When 4H-SiC (#186) is calculated with DFT-PBE (remark: doubtful: it includes the strain energy of another functional's geometry), the total-energy difference E − E_R3m is 0.26 meV per atom.
When ZrPt2NiSi4 (#6) (+2.4% uniaxial strain along [001], other dimensions held) is calculated with DFT-PBE, the density of states within about 0.2 eV of the Fermi energy is 0.569 states/eV per atom, the strain energy per atom is 4.982 meV per atom and the σ_uniaxial (tensile > 0) is 3.864 GPa.